pyrite-type ruthenium dioxide; AM05; density of states within about 0.4 eV of the Fermi level: 0.558 states/eV per atom